Relaxed structures from a DFT study of S on C's site next to Si on C's site in SiC (P63mc); 4H polytype, on the C site with 4 Si at 1.88 to 1.90 Å and the C site with 4 Si at 1.89 Å

They can include metastable forms, forms that only their symmetry keeps from distorting, and reference structures, such as a clean host or a free molecule. Many lattices were held, and may come from another functional. Learned potentials proposed many of the starting structures, and made any amorphous part.

A supercell with the defect (78 C, 1 S and 81 Si atoms), relaxed in r2SCAN:
160
Lattice="-6.1558 10.6622 0 7.6948 -2.6655 -10.0772 -12.3116 -5.3311 0" pbc="T T T"
Si -1.517 -2.665 -10.073
Si 0.028 -0.034 -10.071
Si 1.576 2.658 -10.071
Si 0.006 5.339 -10.075
Si 3.071 5.327 -10.075
Si -0.013 -5.31 -10.05
Si 1.606 -2.68 -10.036
Si 4.565 -2.663 -10.049
Si -6.194 -0.055 -10.047
Si -3.061 -0.032 -10.043
Si -4.829 2.535 -10.017
Si -1.32 2.539 -9.98
Si -7.76 2.653 -10.045
Si -3.075 5.963 -9.84
C -6.152 -5.317 -8.197
C -3.066 -5.328 -8.209
C -7.706 -2.662 -8.207
C -4.606 -2.652 -8.211
C -1.538 -2.664 -8.188
C 1.506 -2.634 -8.153
C 4.654 -2.643 -8.172
C -9.239 -0.003 -8.187
C -6.173 -0.016 -8.172
C -3.065 -0.003 -8.174
C 0.003 0.005 -8.183
C 3.067 0.004 -8.207
C -4.638 2.646 -8.179
C -10.771 2.652 -8.206
C -7.712 2.657 -8.17
C -1.51 2.65 -8.152
C 1.547 2.666 -8.183
C -6.15 5.343 -8.175
C -0.002 5.332 -8.187
C -3.072 5.306 -8.11
Si -4.598 -6.235 -7.61
Si -3.075 -3.552 -7.579
Si -6.154 -3.522 -7.611
Si -7.711 -0.898 -7.55
Si -4.616 -0.884 -7.563
Si 4.601 -0.891 -7.595
Si -9.246 1.771 -7.552
Si -3.074 1.772 -7.554
Si 3.08 1.771 -7.561
Si -7.689 4.443 -7.564
Si -4.615 4.443 -7.553
Si 1.537 4.441 -7.554
Si -3.079 7.139 -7.62
Si 0 7.121 -7.554
Si 0 -3.537 -7.543
Si -1.526 -0.894 -7.55
Si 1.531 -0.882 -7.543
Si -6.183 1.759 -7.537
Si 0.027 1.762 -7.529
Si -1.534 4.444 -7.542
C -7.738 -6.231 -5.723
C -9.237 -3.554 -5.666
C -3.075 -3.551 -5.679
C -6.154 -3.502 -5.736
C -10.772 -0.888 -5.658
C -7.701 -0.887 -5.662
C -4.613 -0.867 -5.679
C -1.539 -0.887 -5.66
C 1.533 -0.879 -5.651
C -12.311 1.777 -5.657
C -9.237 1.774 -5.659
C -6.16 1.775 -5.657
C -3.076 1.788 -5.67
C -10.734 4.422 -5.733
C -7.679 4.437 -5.675
C -4.619 4.44 -5.669
C -1.53 4.444 -5.654
C -6.155 7.109 -5.654
C -3.083 7.118 -5.674
C 0.004 1.776 -5.647
Si -6.159 -5.326 -5.324
Si -7.704 -2.663 -5.051
Si -4.609 -2.637 -5.086
Si -9.209 5.325 -5.087
Si -3.078 5.342 -5.057
Si -1.551 7.991 -5.053
Si -10.771 -2.663 -5.032
Si -1.53 -2.665 -5.044
Si -12.308 0.002 -5.032
Si -9.234 0 -5.035
Si -6.159 0 -5.039
Si -3.072 0.013 -5.044
Si -0.004 0 -5.027
Si 3.068 0.005 -5.039
Si -10.774 2.661 -5.045
Si -7.696 2.664 -5.038
Si -4.617 2.671 -5.045
Si -1.536 2.673 -5.034
Si -6.143 5.332 -5.044
Si -4.607 7.999 -5.042
C -7.732 -2.608 -3.161
C -4.569 -2.561 -3.193
C -9.225 0.003 -3.151
C -6.153 0.001 -3.158
C -3.072 0.035 -3.163
C -7.685 2.664 -3.151
C -4.619 2.665 -3.167
C -1.539 2.672 -3.151
Si -12.341 5.315 -3.168
C -9.12 5.319 -3.185
C -6.118 5.326 -3.157
C -3.084 5.307 -3.164
C -7.683 7.997 -3.158
C -9.313 -5.333 -3.142
C -10.779 -2.663 -3.145
C -12.305 -0.003 -3.143
C -0.034 0 -3.145
C -13.89 2.6 -3.15
C -10.732 2.609 -3.144
C -4.617 7.996 -3.148
Si -10.538 6.358 -2.691
Si -10.828 -4.445 -2.517
Si -12.316 -1.777 -2.519
Si -6.166 -1.768 -2.521
Si -9.249 -1.745 -2.52
Si -3.037 -1.721 -2.53
Si -13.873 0.844 -2.527
Si -10.745 0.857 -2.518
Si -7.683 0.886 -2.506
Si -4.619 0.9 -2.527
Si -1.551 0.905 -2.507
Si -15.398 3.547 -2.51
Si -9.217 3.541 -2.519
Si -3.084 3.544 -2.527
Si -6.144 3.552 -2.525
Si -7.624 6.221 -2.53
Si -4.597 6.217 -2.527
Si -6.152 8.886 -2.52
Si -7.918 -4.316 -2.43
Si -12.314 3.298 -2.433
C -6.217 -1.776 -0.657
C -4.618 0.932 -0.656
C -9.168 8.908 -0.662
C -10.801 -4.444 -0.624
C -12.312 -1.775 -0.63
C -9.238 -1.774 -0.626
C -13.857 0.863 -0.63
C -10.757 0.881 -0.625
C -7.672 0.881 -0.615
C -1.554 0.899 -0.62
C -15.392 3.548 -0.613
C -12.332 3.462 -0.558
C -9.218 3.522 -0.62
C -6.154 3.559 -0.63
C -3.079 3.554 -0.633
C -13.934 6.233 -0.555
C -7.652 6.216 -0.626
C -4.604 6.22 -0.632
C -6.153 8.88 -0.627
S -10.741 6.3 -0.547
Si -10.776 -2.661 -0.012
Si -12.302 -0.004 -0.014
Si -0.03 -0.004 -0.008
Si -4.618 2.672 -0.017
Si -1.542 2.665 -0.01
Si -3.082 5.317 -0.01
